First-principles data

At the r²SCAN level, ε-TiO (under biaxial strain of -1.5% in the (0001) plane) shows a strain perpendicular to the (0001) plane of 1.001 %.
According to r²SCAN, Hf2W7 in P-3m1, #164 (under biaxial strain of -1% in the (0001) plane) has a strain perpendicular to the (0001) plane of 1.091 %.
According to r²SCAN, HfZn3Ga3 in R-3m, #166 (under biaxial strain of -0.5% in the (0001) plane) has a strain perpendicular to the (0001) plane of 0.233 %.
At the r²SCAN level, Nb2V3Fe in R-3m, #166 (under biaxial strain of -1.6% in the (0001) plane) shows a strain perpendicular to the (0001) plane of 1.756 %.
According to HSE06, Sc6WO12 in R-3 (-1.2% biaxial strain in the (0001) plane) has a strain perpendicular to the (0001) plane of 0.903 %.
At the r²SCAN level, Pb2TiBiSe6 in R-3 (-1% biaxial strain in the (0001) plane) shows a strain perpendicular to the (0001) plane of 1.166 %.
According to r2SCAN+rVV10, Zr2HfS2Se4 in P3m1, #156 (under biaxial strain of +1.5% in the (0001) plane) has a strain perpendicular to the (0001) plane of -0.756 %.
At the HSE06+D3 level, ordered In0.75Ga0.25Te0.5Se0.5 in R3m, #160 (under biaxial strain of +2.4% in the (0001) plane) shows a strain perpendicular to the (0001) plane of -2.256 %.
At the PBEsol level, NiCo2HfO6 in R3 (+0.8% biaxial strain in the (0001) plane) shows a strain perpendicular to the (0001) plane of -1.101 %.
At the r2SCAN+D3(BJ) level, TaSn3SSe7 in P3m1, #156 (under biaxial strain of +1% in the (0001) plane) shows a strain perpendicular to the (0001) plane of -0.703 %.
At the HSE06 level, In2Al4As5Bi in P3m1 (-0.75% biaxial strain in the (0001) plane) shows a strain perpendicular to the (0001) plane of 0.355 %.
At the r²SCAN level, 15R-ZnS (under biaxial strain of +3% in the (0001) plane) shows a strain perpendicular to the (0001) plane of -1.771 %.